## As on Ga's site with added H near the interface of Al2O3 on As-terminated In0.5Ga0.5As(001), 5.5 Å beneath the top (001) surface of In0.5Ga0.5As, As-terminated, in contact with Al2O3, interface 1
DFT-r2SCAN results
remark: one site in one model; one charge is only metastable; the same calculation in HSE06 missed its lab check
(0/-1) charge transition level above the VBM of In0.5Ga0.5As: 0.37 eV